Calculated properties

Within rev-vdW-DF2, CHNH2* dissociation to CNH2* + H* at the (321) surface of molybdenum (remark: this method missed its lab check) is found to have an activation energy (Ea) relative to the adsorbed reactant state of 0.36 eV.
the reaction SiBr2N(CH3)2* → N(CH3)2* + SiBr2* on Si-terminated tetragonal MoSi2(112) was studied in optB88-vdW//rev-vdW-DF2 (remark: the same calculation in rev-vdW-DF2 missed its lab check), where its activation energy (Ea) relative to the adsorbed reactant state equals 0.24 eV.
Within optB88-vdW//rev-vdW-DF2, the reaction HMe-amd* → Me-amd* + H* on Ru/Si-terminated CsCl-type RuSi(110) (HMe-amd: N,N'-dimethylacetamidine, Me-amd: N,N'-dimethylacetamidinate) (remark: the same calculation in rev-vdW-DF2 missed its lab check) is found to have an activation energy (Ea) relative to the adsorbed reactant state of 0.58 eV and an energy of the activated complex relative to the reactant in the gas phase of -0.77 eV.
Within RPBE//rev-vdW-DF2, the reaction Ru(CH2CHCHCH2)(PhEt)* → Ru(CH2CHCHCH)(PhEt)* + H* on Ru(0001) precovered with 1.3 PhEt per nm² (1.59 nm² cell, PhEt: ethylbenzene) (remark: the reactant is unbound in this method, so this means little) is found to have an activation energy (Ea) relative to the adsorbed reactant state of 0.67 eV.
Within optB88-vdW//rev-vdW-DF2, SiCl(CH3)2* dissociation to Si(CH3)2* + Cl* at the (110) surface of tungsten (remark: the same calculation in rev-vdW-DF2 missed its lab check) is found to have an activation energy (Ea) relative to the adsorbed reactant state of 0.05 eV.
Within RPBE//rev-vdW-DF2, the reaction CHNH2* → CHNH* + H* on Si-terminated TaSi2(10-12) (remark: the surface itself rearranges) is found to have an activation energy (Ea) relative to the adsorbed reactant state of 1.03 eV.
Within rev-vdW-DF2, the bond-breaking step SiH4* → SiH3* + H* on chlorine-precovered rhodium (111), 7.0 Cl nm⁻² (1.01 nm² surface supercell) (remark: this method missed its lab check on clean surfaces' barriers; an adsorbed state may be short-lived; it may split as it lands) is found to have an activation energy (Ea) relative to the adsorbed reactant state of 0.02 eV.
cyclo[CCHCHCHCH]* → CHCHCHCCH* on Al-terminated RuAl(100) was studied in RPBE//rev-vdW-DF2, where its activation energy (Ea) relative to the adsorbed reactant state equals 1.92 eV.
Within optB88-vdW//rev-vdW-DF2, the reaction SiH* → H* + Si* on Si/Ti-terminated C54-TiSi2(131) (axes a < b < c) (remark: the same calculation in rev-vdW-DF2 missed its lab check) is found to have an activation energy (Ea) relative to the adsorbed reactant state of 0.22 eV.
the reaction cyclo[CCHCHCHCH]* → CHCHCHCHC* on Si-terminated TiSi(210) (axes b < c < a) was studied in optB88-vdW//rev-vdW-DF2 (remark: the same calculation in rev-vdW-DF2 missed its lab check; a much lower path may exist), where its activation energy (Ea) relative to the adsorbed reactant state equals 1.73 eV.
the dissociation step *Al(CH3)3 → *Al(CH3)2 + *CH3 on the (111) facet of Al3Sc terminated by both Al and Sc was studied in RPBE//rev-vdW-DF2, where its activation energy (Ea) relative to the adsorbed reactant state equals 0.30 eV and its energy of the activated complex relative to the reactant in the gas phase equals 0.10 eV.
the reaction P2* → 2 P* on Al-terminated θ-CuAl2(001) was studied in RPBE//rev-vdW-DF2 (remark: the surface itself rearranges), where its activation energy (Ea) relative to the adsorbed reactant state equals 0.26 eV.